Calculated properties

compound & system & functional & remark & adsorption energy for molecular (undissociated) adsorption, negative if favorable [eV] \\
\hline
a-Si$_{3}$N$_{4}$ with an areal density of 4.3 per nm² for NH$_{2}$ and 4.3 per nm² for NH & (1,3-cyclohexadiene)(methylcyclopentadienyl)iridium adsorbed, in-plane cell area 1.16 nm² & r2SCAN+rVV10 & not checked against measurements; one patch of a glass that a learned potential made; the slab has a lower form & -0.94 \\
bare (100) face of TiN & MoCl5 adsorbed on a full inhibitor layer of p-toluidine (bound by toluidine → C7H8N* + ½ H2; 5.6 per nm²), less one molecule per cell,, in-plane cell area 1.78 nm² & optB88-vdW//r2SCAN+rVV10 & not checked against measurements; the adsorbed precursor is ionized, so this holds only at about one per cell & -1.36 \\
bare W(110) & MoCl5 adsorbed on a full inhibitor layer of octylphosphonic acid (bound by OctPO3H2 → PC8H18O3* + ½ H2; 5.4 per nm²), 1.48 nm² cell & optB88-vdW//r2SCAN+rVV10 & not checked against measurements; the adsorbed precursor is ionized, so this holds only at about one per cell & -1.73 \\
amorphous SiO2 with 4.1 OH per nm² & Si(NCO)4 adsorbed on a full inhibitor layer of (dimethylamino)trimethylsilane (bound by SiMe3(NMe2) + H* → SiC3H9* + C2H7N; 2.8 per nm²), less one molecule per cell,, 1.45 nm² cell & rev-vdW-DF2//r2SCAN+rVV10 & not checked against measurements; one patch of a glass that a learned potential made; the slab has a lower form & -0.74 \\
amorphous HfO$_{2}$ surface bearing 6.7 OH groups per nm² & trimethylgallium adsorbed on a full inhibitor layer of aniline (bound by aniline + OH* → C6H6N* + H2O; 4.2 per nm²), less one molecule per cell,, in-plane cell area 1.19 nm² & ωB97M-V//r2SCAN+rVV10 & not checked against measurements; one patch of a glass that a learned potential made & -0.77 \\
pristine Cu(111) & tricarbonyl(trimethylenemethane)ruthenium adsorbed on a full inhibitor layer of imidazole (bound by imidazole → C3H3N2* + ½ H2; 6.1 per nm²), in-plane cell area 1.48 nm² & optB88-vdW//r2SCAN+rVV10 & not checked against measurements & -0.57 \\
Ru(0001) with a (2×2) overlayer of 0.25 ML O in hcp hollow sites & HfCl4 adsorbed on a full inhibitor layer of (dimethylamino)trimethylsilane (bound by SiMe3(NMe2) → SiC3H9* + C2H6N*; 1.1 per nm²), less one molecule per cell,, in-plane cell area 1.76 nm² & optB88-vdW//r2SCAN+rVV10 & not checked against measurements & -2.59 \\
amorphous Ta$_{2}$O$_{5}$ surface bearing 4.7 OH groups per nm² & tricarbonyl(trimethylenemethane)ruthenium adsorbed on a full inhibitor layer of butylphosphonic acid (bound by BuPO3H2 + OH* → PC4H10O3* + H2O; 4.7 per nm²), in-plane cell area 1.27 nm² & ωB97M-V//r2SCAN+rVV10 & not checked against measurements; one patch of a glass that a learned potential made; the slab has a lower form & -0.63 \\
amorphous Al2O3 with 7.2 OH per nm² & MoCl5 adsorbed on a full inhibitor layer of trimethoxy(phenyl)silane (bound by SiPh(OMe)3 + H* → SiC8H11O2* + CH4O; 1.8 per nm²), 1.11 nm² cell & rev-vdW-DF2//r2SCAN+rVV10 & not checked against measurements; one patch of a glass that a learned potential made; the slab has a lower form & -0.79 \\
amorphous TiO$_{2}$ surface bearing 4.1 OH groups per nm² & bis(acetylacetonato)dicarbonylruthenium adsorbed, in-plane cell area 1.46 nm² & ωB97M-V//r2SCAN+rVV10 & not checked against measurements; a lower, reacted state exists; one patch of a glass that a learned potential made & -1.42 \\
bare Si-Co-Si-terminated CoSi$_{2}$(111) surface & MoO2Cl2 adsorbed on a full inhibitor layer of aniline (bound by aniline → C6H6N* + H*; 3.6 per nm²), in-plane cell area 1.10 nm² & r2SCAN+rVV10 & not checked against measurements & -0.61 \\
pristine Mo(110) & dimethylbis(methylcyclopentadienyl)hafnium adsorbed, in-plane cell area 1.12 nm² & optB88-vdW//r2SCAN+rVV10 & not checked against measurements; the adsorbed molecule has a nearly broken bond & -1.82 \\
amorphous MoO$_{3}$ with an OH density of 4.1 nm⁻², as a model of native Mo oxide & bis(ethylcyclopentadienyl)ruthenium adsorbed on a full inhibitor layer of butylphosphonic acid (bound by BuPO3H2 + OH* → PC4H10O3* + H2O; 3.4 per nm²), in-plane cell area 1.46 nm² & HSE06-D3(BJ)//r2SCAN+rVV10 & not checked against measurements; one patch of a glass that a learned potential made & -0.63 \\
bare tetragonal W$_{2}$N(001) (β-Mo$_{2}$N structure type) & bis(ethylcyclopentadienyl)ruthenium adsorbed on a full inhibitor layer of (dimethylamino)trimethylsilane (bound by SiMe3(NMe2) → SiC5H14N* + ½ H2; 2.0 per nm²), less one molecule per cell,, in-plane cell area 1.46 nm² & r2SCAN+rVV10 & not checked against measurements; its electronic state is in doubt; the slab has a lower form & -1.13 \\
pristine Co(0001) & dichlorobis(cyclopentadienyl)hafnium adsorbed, in-plane cell area 0.84 nm² & rev-vdW-DF2//r2SCAN+rVV10 & this method missed its lab check on desorption; crowded by its periodic images; the adsorbed molecule has a nearly broken bond & -1.71 \\
pristine cubic TaN(100), distorted & bis(dimethylamino)dimethylsilane adsorbed, in-plane cell area 1.54 nm² & r2SCAN+rVV10 & not checked against measurements; a structure isn't fully relaxed; the ideal slab's distortion is peculiar to this cell & -2.52 \\